Simulation summary

Calculations on the gas-phase abstraction Ru(C6H6)(chd) + NH2 → Ru(cyclo[CH2CHCHCHCHCH])(C6H6) + NH3 (chd: 1,3-cyclohexadiene) with ωB97X-D3(BJ) yield a net atomic charge of Ru in the first product by Hirshfeld partitioning of 0.29 e, a distance between the newly bonded N and H atoms in the second product of 1.01 Å, a Mayer bond order of the new N-H bond in the second product of 1.00 and a net charge on N in the second product from Hirshfeld population analysis of -0.33 e. Calculations on the gas-phase abstraction Ru(CH2CHCHCH2)(PhEt) + CH3 → Ru(cyclo[C(CH2CH2)CHCHCHCHCH])(CH2CHCHCH2) + CH4 (PhEt: ethylbenzene) with ωB97X-D3(BJ) yield a net atomic charge of Ru in the first product by Hirshfeld partitioning of 0.32 e, a distance between the newly bonded C and H atoms in the second product of 1.10 Å, a Mayer bond order of the new C-H bond in the second product of 1.00 and a net charge on C in the second product from Hirshfeld population analysis of -0.17 e. With ωB97X-D3(BJ), we obtain for the abstraction RuOF₄(g) + CH₃(g) → RuOF₃(g) + CH₃F(g) a net atomic charge of Ru in the first product by Hirshfeld partitioning of 0.94 e, a distance between the newly bonded C and F atoms in the second product of 1.39 Å, a Mayer bond order of the new C-F bond in the second product of 0.86 and a net charge on C in the second product from Hirshfeld population analysis of -0.01 e.